Computed values

We ran r²SCAN+rVV10 on the reaction SiH4(g) + H* → SiH3* + H2(g) (exchange with a surface group; the molecule's Si atom gives one of its own H atoms to the leaving group, and takes the surface's) at a surface Si atom on (2×1) phase of H-covered Si(001) (2.36 nm² supercell) (remark: not checked against measurements) and found that its activation barrier (from the adsorbed state) is 2.40 eV, its transition-state energy (relative to the separated reactants) is 2.21 eV, its reverse barrier (from the adsorbed products) is 2.40 eV and its overall barrier (largest rise from any state to a later one, desorption included) is 2.40 eV.
When the etch step (*O)2SiF2 + HF(g) → (*O)SiF3 + *OH (HF breaking the Si-O back bond, with a neighbouring group of the surface as the proton's relay) on amorphous SiO2 with 4.1 OH per nm² (at a site where one Si atom starts bonded to F at 1.58, F at 1.58, O at 1.59, O at 1.61 Å, 1.45 nm² cell) is calculated with ωB97M-V//r²SCAN+rVV10 with a CCSD(T) cluster correction (remark: r2SCAN+rVV10 missed its lab check on barriers; one patch of a glass that a learned potential made; one site of one small amorphous model; the surface is metastable, as it has a lower form), the activation barrier (from the adsorbed state) is 2.65 eV and the transition-state energy (relative to the separated reactants) is 2.10 eV.